PbSi₃C (space group C2/m, #12) by rev-vdW-DF2 → shortest distance from C to its first shell of neighbours 1.563 Å, longest distance from C to its first shell of neighbours 1.563 Å